First-principles data

At the B3LYP-D4/C-PCM level, the third transition state in the aqueous cleavage of the Si-Ge bond of SiH2(OH)-GeH3 (a cluster model of SiGe) by water (3 further explicit waters, in pure water, associative path; at this point: 2 H transfers) shows a Si-Ge distance (bond to the leaving group) of 4.132 Å and a magnitude of the imaginary frequency of 1243 cm-1.

At the B3LYP-D4/C-PCM level, TS1 for Si–Ge cleavage by HF in the SiGe cluster model SiF3-GeH3 in aqueous solution (3 further explicit waters, etchant at 1 mol/L, associative path; at this point: Si-F forms and 2 H transfers) shows a Si-Ge distance (bond to the leaving group) of 2.374 Å, a magnitude of the imaginary frequency of 101 cm-1, a Si-F distance (forming bond) of 2.454 Å and an angle between the forming bond and the bond to the leaving group of 78 degrees.

According to B3LYP-D4/C-PCM, the first intermediate in the aqueous cleavage of the Si-Ge bond of Si(OSiH3)(GeH3)2-GeH3 (a cluster model of SiGe under its native oxide) by HF2⁻ (3 further explicit waters, etchant at 1 mol/L, associative path; at this point: adduct) has a Si-Ge distance (bond to the leaving group) of 2.400 Å, a Si-F distance (new bond) of 1.975 Å and an angle between the new bond and the bond to the leaving group of 85 degrees.

At the B3LYP-D4/C-PCM level, the TS2 structure for aqueous-phase Si–Ge scission of Si(GeH3)F2-GeH3 (a molecular model of SiGe) by the OH⁻ anion (3 further explicit waters, etchant at 1 mol/L, associative path; at this point: Si-Ge breaks) shows a Si-Ge distance (bond to the leaving group) of 3.222 Å and a magnitude of the imaginary frequency of 32 cm-1.

According to B3LYP-D4/C-PCM, the first transition state in the aqueous oxidation of the Si-Ge bond of Si(OH)3-GeH3 (a cluster model of SiGe) by H2O2 (3 further explicit waters, etchant at 1 mol/L, multistep oxidation; at this point: Si-O forms and H transfer) has a Si-Ge distance (bond to the leaving group) of 2.404 Å, a magnitude of the imaginary frequency of 473 cm-1, a Si-O distance (forming bond) of 2.004 Å and an angle between the forming bond and the bond to the leaving group of 84 degrees.

According to B3LYP-D4/C-PCM, the first transition state in the aqueous oxidation of the Si-Ge bond of SiH(GeH3)(OH)-GeH3 (a cluster model of SiGe) by H2O2 (3 further explicit waters, etchant at 1 mol/L, multistep oxidation; at this point: Si-O forms and H transfer) has a Si-Ge distance (bond to the leaving group) of 2.407 Å, a magnitude of the imaginary frequency of 334 cm-1, a Si-O distance (forming bond) of 2.001 Å and an angle between the forming bond and the bond to the leaving group of 85 degrees.

According to B3LYP-D4/C-PCM, the first intermediate in the aqueous cleavage of the Si-Ge bond of Si(OH)3-GeH3 (a cluster model of SiGe) by F⁻ (3 further explicit waters, etchant at 1 mol/L, associative path; at this point: adduct) has a Si-Ge distance (bond to the leaving group) of 2.404 Å, a Si-F distance (new bond) of 1.778 Å and an angle between the new bond and the bond to the leaving group of 86 degrees.

According to B3LYP-D4/C-PCM, the first intermediate species in the mechanism by which OH⁻ splits the Si–Ge linkage of SiF3–GeH3 (a molecular cluster model of SiGe) in water (3 further explicit waters, etchant at 1 mol/L, associative path; at this point: adduct) has a Si-Ge distance (bond to the leaving group) of 2.390 Å, a Si-O distance (new bond) of 1.873 Å and an angle between the new bond and the bond to the leaving group of 92 degrees.

At the B3LYP-D4/C-PCM level, the TS2 structure for aqueous-phase Si–Ge scission of SiH2(OH)-Ge(GeH3)3 (a molecular model of SiGe) by the OH⁻ anion (3 further explicit waters, etchant at 1 mol/L, associative path; at this point: Si-Ge breaks) shows a Si-Ge distance (bond to the leaving group) of 2.581 Å and a magnitude of the imaginary frequency of 95 cm-1.

At the B3LYP-D4/C-PCM level, the first transition state in the aqueous oxidation of the Si-Ge bond of SiH(OH)2-GeH3 (a cluster model of SiGe) by H2O2 (3 further explicit waters, etchant at 1 mol/L, multistep oxidation; at this point: Si-O forms and H transfer) shows a Si-Ge distance (bond to the leaving group) of 2.406 Å, a magnitude of the imaginary frequency of 445 cm-1, a Si-O distance (forming bond) of 1.967 Å and an angle between the forming bond and the bond to the leaving group of 89 degrees.

At the B3LYP-D4/C-PCM level, the first intermediate in the aqueous cleavage of the Si-Ge bond of SiH2(GeH3)-GeH3 (a cluster model of SiGe) by F⁻ with NH4⁺ (3 further explicit waters, etchant at 1 mol/L, its parts already together, direct path with no adduct; at this point: with the bond broken and a new group on the center) shows a Si-Ge distance (bond to the leaving group) of 3.608 Å, a Si-F distance (new bond) of 1.677 Å and an angle between the new bond and the bond to the leaving group of 162 degrees.

According to B3LYP-D4/C-PCM, Si(GeH3)(OH)2-GeH3(aq) (reactant state, dash marks the bond to be attacked) has a Si-Ge distance (bond to the leaving group) of 2.399 Å.

According to B3LYP-D4/C-PCM, the intermediate in the aqueous cleavage of the Si-Ge bond of SiH(SiH3)2-GeH3 (a cluster model of SiGe) by HF2⁻ (3 further explicit waters, etchant at 1 mol/L, associative path; at this point: adduct) has a Si-Ge distance (bond to the leaving group) of 2.527 Å, a Si-F distance (new bond) of 1.975 Å and an angle between the new bond and the bond to the leaving group of 176 degrees.

At the B3LYP-D4/C-PCM level, the second intermediate in the aqueous cleavage of the Si-Ge bond of SiH(GeH3)F-GeH3 (a cluster model of SiGe) by HF2⁻ (3 further explicit waters, etchant at 1 mol/L, associative path; at this point: with the bond broken and a new group on the center) shows a Si-Ge distance (bond to the leaving group) of 4.017 Å.

According to B3LYP-D4/C-PCM, the intermediate in the aqueous cleavage of the Si-Ge bond of SiH-Ge at a corner of a ten-atom cage cut from silicon and capped with H, as on a (111) face, with Si elsewhere (a cluster model of SiGe) by OH⁻ (3 further explicit waters, etchant at 1 mol/L, direct path with no adduct; at this point: with the bond broken and a new group on the center) has a Si-Ge distance (bond to the leaving group) of 3.133 Å, a Si-O distance (new bond) of 1.715 Å and an angle between the new bond and the bond to the leaving group of 177 degrees.

At the B3LYP-D4/C-PCM level, the third intermediate in the aqueous cleavage of the Si-Ge bond of SiHF2-GeH3 (a cluster model of SiGe) by F⁻ (3 further explicit waters, etchant at 1 mol/L, associative path; at this point: with the bond broken and a new group on the center) shows a Si-Ge distance (bond to the leaving group) of 6.125 Å, a Si-O distance (new bond) of 1.726 Å and an angle between the new bond and the bond to the leaving group of 3 degrees.